r2SCAN molecular dynamics predicts that the recoil ejection of HfCl from the surface of reconstructed clean m-HfO2(001) surface, subsequently with O exchanged for 2 Cl (2.8 per nm²) (one trajectory at a recoil energy of 25.31 eV, collective outward-normal kick to HfCl including bridging ligands, 5 Hf-O, 1 Hf-Cl and 1 Cl-Hf surface bonds, Hf 3.62 Å below the highest atom, 1.06 nm² cell, 0 K, departing species defined as the kicked atoms and any ligands hanging on them, excluding any that split off) has a rise of the departing fragment (at 97.28 fs) of 3.50 Å, a rise of the departing fragment (at 116.19 fs) of 4.01 Å, a rise of the departing fragment (at 136.16 fs) of 4.51 Å, a rise of the departing fragment (at 160.57 fs) of 5.05 Å, a rise of the departing fragment (at 185.43 fs) of 5.52 Å and a rise of the departing fragment (at 217.41 fs) of 6.04 Å.